DFT results

1. V10Ge7 (space group P-31m), neutral V-on-Ge antisite (6-fold site), 34-atom cell: DFT-PBEsol N(E) within ~0.4 eV of E_F 0.816 states/eV per atom
2. HgGeSe (space group P3m1): MVS N(E) within ~0.4 eV of E_F 0.203 states/eV per atom
3. gadolinium trihydride (GdH₃) (space group P3̄c1), neutral point defect Va_Gd, 24-atom supercell: DFT-r2SCAN N(E) within ~0.4 eV of E_F 0.087 states/eV per atom, M_tot per cell 34.25 μB, largest on-site spin moment 6.761 μB
4. Sr₇CaSb₂As₂ (space group C2), intermediate pair: rev-vdW-DF2 N(E) within ~0.4 eV of E_F 0.503 states/eV per atom
5. Sc₃Zr₃MnAs₂ (space group P31m), point defect Na_Zr, 1/9 substitution: DFT-r2SCAN N(E) within ~0.4 eV of E_F 0.883 states/eV per atom
6. RuPtNi₃Al₅ (space group P4mm): DFT-r2SCAN N(E) within ~0.4 eV of E_F 0.401 states/eV per atom
7. Y₂Ir₃PdGa₄ (space group C222), point defect Ru_Ir (4-fold site), 1/9 substitution: DFT-PBEsol N(E) within ~0.4 eV of E_F 0.545 states/eV per atom
8. Nb2Co3Cu (space group R-3m), neutral Cu vacancy, 24-atom cell: HISS (remark: doubtful: the cells may be in different spin or electronic states, so their differences needn't come from the stated change) N(E) within ~0.4 eV of E_F 0.438 states/eV per atom, M_tot per cell 30.66 μB